Simulation summary

| Formula | Space group | System | Method | Density of states N(E) averaged over approximately EF ± 0.4 eV [states/eV per atom] | Near-EF spin polarization [%] | Total magnetization of the cell [μB] | Largest on-site spin moment [μB] |
|---|---|---|---|---|---|---|---|
| Heusler TiFe2Sn | Fm-3m | Nb_Ti center, 25% Nb | MS2 | 0.340 | 83.11 | 0.960 | 0.185 |